At the harmonic transition-state theory on rev-vdW-DF2 level, the surface reaction SiF2I2* → SiFI2* + F* on the Ni-terminated δ-Ni2Si(100) surface (axes b < a < c) (remark: this method missed its lab check on barriers; the path may rise further; only an estimate, as no saddle converged; further bonds break past the saddle) shows a log10 of the forward rate constant in s⁻¹ (200 °C) of 9.8, a log10 of the forward rate constant in s⁻¹ (300 °C) of 10.2, a log10 of the forward rate constant in s⁻¹ (400 °C) of 10.5, a log10 of the backward rate constant in s⁻¹ (300 °C, per site at unit coverages) of 3.5 and a log10 of the reaction probability per collision from the gas (300 °C) of 0.0.
According to PBEsol on r2SCAN geometries, Cu diffusion by exchange with a vacancy in ZrN (Fm-3m) (on N's site, paired with a vacancy of N) (remark: not checked against measurements; activation energies built on it missed their lab check) has a migration barrier (in all three dimensions) of 3.06 eV and a top of the highest hop in which the guest moves (above the lowest guest-vacancy pair) of 2.87 eV.
At the r²SCAN level, N at the O position (NO) in InGaZnO4 (P2/m) (with its cations ordered, on the O site with 2 Ga + 2 Zn neighbours at a mean 1.99 Å, net spin 1 μB at charge +2 and 2 μB at charge +1, in a metastable form at charge +1) (remark: one charge is never the lowest (negative U); a lower electronic state was found; one charge would lose its carrier to a band; from an extrapolated curve; such barriers missed their lab check, and real ones can be far lower) shows a classical capture barrier from the configuration-coordinate curves (electron capture at charge +2) of 0.32 eV, a Marcus capture barrier (electron capture at charge +2) of 0.33 eV and a Marcus capture barrier (hole capture at charge +1) of 0.67 eV.
According to r²SCAN, TaN (P-6m2) (WC-type structure, in tension along [0001], other stresses relaxed) (remark: past the first instability in r2SCAN) has a distance between the Ta-N neighbours that the load stretches most (at 17.5% tensile strain) of 2.377 Å, a distance between the Ta-N neighbours that the load stretches most (at 20% tensile strain) of 2.402 Å, a distance between the Ta-N neighbours that the load stretches most (at 22.5% tensile strain) of 2.427 Å, a distance between the Ta-N neighbours that the load stretches most (at 25% tensile strain) of 2.453 Å, a distance between the Ta-N neighbours that the load stretches most (at 27.5% tensile strain) of 2.480 Å and a distance between the Ta-N neighbours that the load stretches most (at 30% tensile strain) of 2.507 Å.
According to r2SCAN+rVV10, BCl3 adsorbed on α-cristobalite SiO2(101) with 4.9 Si-CH3 per nm² (coverage 0.61 per nm², intact) (remark: not checked against measurements) has an adsorption energy (negative if bound) of -0.25 eV.
According to r2SCAN-D4/SMD//B3LYP-D4, the aqueous cleavage of the B-O bond of B(OH)2-OSi(OH)3 (a cluster model of borosilicate glass) by HF with HCl (3 further explicit waters, etchant at 1 mol/L, its parts already together, associative path) (remark: this method missed its lab check; in ωB97M-V/SMD it lies below a neighboring minimum, so is no barrier from that side) has a Gibbs energy of the second transition state relative to the separated reactants (H transfer, 25 °C) of 12.6 kJ/mol.
According to r²SCAN, Al-substituting S at the [001] symmetric tilt Σ5 (310) grain boundary in CsCl-type RuAl (substituting for Al 0.9 Å from the boundary plane, one solute atom per 0.84 nm²) (remark: not checked against measurements) has a segregation energy from a substitutional site in bulk RuAl (negative if bound) of -0.01 eV.
According to r²SCAN, an O atom (neighbours Ga at 1.86 Å (which has 5 O), Zn at 1.95 Å (4 O), In at 2.08 Å (5 O); 3.62 Å from the defect) at an O vacancy holding one H (charge -1; as H on metal; the missing O was bonded to 1 In, 2 Ga and 1 Zn; nearest metals Zn at 1.8 Å, In at 2.2 Å, Ga at 2.4 Å, Ga at 3.1 Å and Zn at 3.4 Å) in amorphous 1:2:1 indium-gallium-zinc oxide (remark: not checked against measurements; a learned potential made the glass; it may ionize in a larger cell; metals trap two of the electrons, and in HSE06 such forms are almost never as stable as charge +1; without the cell's charged background, about 0.2 eV higher per unit of positive charge; with the core hole its sign may differ) has an initial-state O 1s binding-energy shift (relative to its element's mean in the defect-free film) of -0.73 eV and an initial-state O 1s binding-energy shift (relative to the same atom without the defect) of -0.74 eV.
At the TASK on r2SCAN+rVV10 geometries level, a w-Al0.67Sc0.33N(0001) capacitor (Pt(111) electrodes, shorted, V = 0) (8 cation planes thick, ordered alloy with zigzag chains of the rarer cation, fcc Pt strained to fit the film, abrupt single-domain model, with 1/3 H added for each outermost cation at its top interface, polarized toward the top interface) (remark: not checked against measurements) shows an out-of-plane electric field in the film (negative if it opposes the polarization) of 1.6 MV/cm.
According to r2SCAN with spin–orbit coupling, Zr5Pb3Sn (P63/mcm) (r2SCAN structure) has a mean Fermi velocity of 3.55 ×10⁵ m/s.
According to scalar-relativistic MP2, the isolated neutral Cs–Pt diatomic system (lowest electronic state found, head-on collision, by centre-of-mass energy) (remark: not checked against measurements) has a distance of closest approach (at 300 eV) of 1.032 Å and a distance of closest approach (at 3000 eV) of 0.571 Å.
According to CCSD(T)//PBE0-D3(BJ), the gas-phase reaction Ge(NMe2)4 + H2O → Ge(NMe2)3(OH) + HNMe2 (remark: not checked against measurements; the barrier from the reactants' complex may be much higher) has an activation enthalpy at 298 K (one step, from separated reactants) of 75.0 kJ/mol.
At the r2SCAN+rVV10 level, polar orthorhombic HfO2 (space group 29) with cation-site Sr at 6.25% and compensating O vacancies on 3.12% of the O sublattice ((111) film at -2% biaxial strain, one quasi-random Hf30Sr2O62 cell) shows a mean Bader charge of Sr of 1.59 e, a mean Bader charge of Hf of 2.71 e and a mean Bader charge of O of -1.36 e.
According to HSE, an O vacancy (charge +1; the missing O was bonded to 3 Ga; nearest metals Ga at 1.8 Å, Ga at 2.0 Å, Ga at 2.2 Å, Zn at 2.9 Å and Ga at 2.9 Å) in amorphous In-Ga-Zn oxide (In:Ga:Zn = 1:4:1) (remark: not checked against measurements; a learned potential made the glass; it may ionize in a larger cell) has an energy relative to the mean of the two neighbouring charge states (positive if this form is never stable) of 0.65 eV.
At the ωB97M-V//r2SCAN+rVV10 level, Si(OMe)4 adsorbed on hydroxylated α-Al2O3(0001), with 15.3 bridging OH per nm² (coverage 0.73 per nm², intact) (remark: not checked against measurements) shows an adsorption energy (negative if bound) of -0.90 eV.
At the r2SCAN molecular dynamics level, the recoil ejection of Se from the surface of single-layer MoSe2 (kick along the outward normal to the Se atom, which has 3 Se-Mo bonds to the surface and is outermost, 1.51 nm² cell at 0 K) (remark: not checked against measurements) shows an outward kinetic energy left to the Se once it has escaped (estimated after a recoil of 6.272 eV) of 0.23 eV and an outward kinetic energy left to the Se once it has escaped (estimated after a recoil of 8.21 eV) of 2.28 eV.
According to scalar-relativistic ωB97M-V, the isolated neutral Ni–Se diatomic system (lowest electronic state found, relative to the separate atoms) (remark: not checked against measurements) has an interaction energy (0.25 Å apart) of 9761.2 eV, an interaction energy (0.3 Å apart) of 6429.3 eV, an interaction energy (0.35 Å apart) of 4285.9 eV, an interaction energy (0.4 Å apart) of 2912.4 eV, an interaction energy (0.45 Å apart) of 2058.8 eV and an interaction energy (0.5 Å apart) of 1505.1 eV.
At the ωB97X-D3(BJ) level, gaseous NbI2 (name: niobium diiodide) shows a zero-point energy of 0.030 eV.
According to B3LYP-D4/C-PCM, HF2⁻ attack on a SiF3-OSiF3 cluster representing SiO2 with Si–O bond rupture in aqueous medium (3 further explicit waters, etchant at 1 mol/L, associative path) (remark: this method missed its lab check; rough, as its top isn't a saddle; a lower path may exist) has a Gibbs energy rise at 25 °C (between the two points that set ωB97M-V's barrier) of 47.0 kJ/mol.
At the RPBE//rev-vdW-DF2 level, the splitting of an adsorbed N2H4 molecule into 2 NH2 adspecies on Ir(111) shows an activation barrier from the adsorbed reactant of 0.20 eV and an energy of the transition state relative to the gas-phase reactant of -0.54 eV.
At the r2SCAN+rVV10 level, pseudomorphic Fe on bare ZrN(100) (1 monolayer) shows a work function of 3.91 eV, a shortest distance from the first layer to substrate N of 1.94 Å, a Bader charge per atom of the first layer of -0.01 e, a magnitude of the top layer's Hirshfeld spin moment per atom of 3.38 μB and a top layer's d-band centre relative to the Fermi level of -1.55 eV.
According to r2SCAN+rVV10//rev-vdW-DF2, an adlayer of NO on Hf/N-terminated HfN(100) (1.03 nm² cell) (remark: not checked against measurements; the surface itself rearranges; at best metastable in rev-vdW-DF2; a structure isn't fully relaxed; may be far too high, as forms that rebuild the surface were set aside) has a mean adsorption energy per adsorbate (negative if bound) (7.8 per nm²) of -2.87 eV.
According to ωB97M-V//ωB97X-D3(BJ), the gas-phase DEA channel SnF4(thf) + e⁻ → SnF3(thf)⁻ (weakly bound fragment complex) + F (thf: tetrahydrofuran) (remark: not checked against measurements) has a thermochemical threshold energy at 0 K of 1.02 eV.
At the r2SCAN+rVV10 level, the band of the Hf-O stretch of OH bonded to two Hf (mixed with the skeletal bend at Hf bonded to two Cl and four O; one mode per cell) at the reacting site after the step O-HfCl3* + H2O → O-HfCl2(OH)* + HCl (earlier: HfCl4 binds at O-H and loses Cl as HCl) on hydroxylated monoclinic HfO2(-111), with 2.3 terminal OH and 2.3 bridging OH per nm² (1.3 nm² cell) (remark: the product may have lower forms) shows a mean length of the stretching bonds of 2.148 Å and a Cartesian force constant between the bond's two atoms (along the bond) of 6.4 eV/Å².
At the rev-vdW-DF2 level, the reaction Al(N(CH3)2)2(Cp)* → Al(N(CH3)2)2* + (Cp)* on Al-terminated Al3Ti(110) (remark: the barrier may be too low, as DFT didn't follow the whole path) shows a Al-C distance in the transition state (breaking bond) of 2.60 Å, a magnitude of the transition state's imaginary frequency (rigid slab) of 70 cm-1, a net Bader charge on the adsorbate in the transition state of -1.29 e and a zero-point correction to the forward barrier of -0.05 eV.
According to PBEsol ΔSCF on HSE06 geometries, an O atom (bonded to 2 Si at 1.65 to 1.66 Å with an angle of 142°; 1.7 Å from the defect's centre; 0.1 Å into the amorphous SiO2 from the Si/SiO2 interface at the channel's upper face) at a Si dangling bond (backed by two Si and one O) (charge 0; spin moment 1 μB; 0.4 Å into the Si from the Si/SiO2 interface at the channel's upper face) in a stack of (001) silicon with HfO2 over a nitrogen-containing SiO2 interlayer (remark: atoms' shifts narrowly missed their lab check; one small model of the interface; the mean of any spin-split line) has a core-level O 1s binding-energy shift (relative to the mean line inside the amorphous SiO2 on the channel's upper face without the defect) of -0.89 eV.
According to CCSD(T)//ωB97X-D3(BJ), the gas-phase dissociative ionization e⁻ + MgCl(OMe) → Mg(OMe) + Cl⁺ + 2 e⁻ (remark: not checked against measurements) has a thermochemical threshold energy at 0 K of 17.70 eV.
According to scalar-relativistic r2SCAN, the isolated neutral Kr–Tc diatomic system (lowest electronic state found, head-on collision, by centre-of-mass energy) (remark: not checked against measurements) has a distance of closest approach (at 1000 eV) of 0.643 Å and a distance of closest approach (at 3000 eV) of 0.4622 Å.
At the RPBE//rev-vdW-DF2 level, Zn(C2H5)2* + MoO2F2* → Zn(C2H5)2F* + MoO2F* on Mo(110) (remark: this method puts whole depositions too far uphill; a bond is so stretched that an adsorbate may be little more than its pieces) shows a reaction energy (each species adsorbed separately) of 0.23 eV.
According to HISS, interstitial Nb in diamond cubic Si (Fd-3m) (net spin 1 μB at charge 0 and 0 μB at charge -1) (remark: such values missed their lab check) has an emission width at 0 K (hole capture at charge -1) of 0.12 eV.
At the r2SCAN ΔSCF level, an In atom (with a share of the trapped electrons; neighbours O at 2.14, 2.17, 2.19 and 2.46 Å; nearest metal Zn at 2.54 Å; 1.52 Å from the defect) at an O vacancy (charge 0; the missing O was bonded to 1 In and 3 Zn; nearest metals In at 1.5 Å, Zn at 1.5 Å, Zn at 2.4 Å, Zn at 2.9 Å and In at 3.5 Å) in amorphous In-Ga-Zn oxide (In:Ga:Zn = 5:1:6) (remark: not checked against measurements; a learned potential made the glass; it may ionize in a larger cell) shows a core-level In 3d binding-energy shift (relative to its element's mean in the defect-free film) of -0.51 eV.
At the PBE0-D3(BJ)//ωB97X-D3(BJ) level, the gas-phase dissociation GaCl(NEtMe) → GaCl + NEtMe (remark: not checked against measurements) shows a bond dissociation energy at 0 K of 0.81 eV.